HISS+SOC gives a 2D sheet of Ge$_{3}$S$_{2}$I$_{2}$ (C2/m) (1 layer thick) a mean electron effective mass of 0.17 m_e.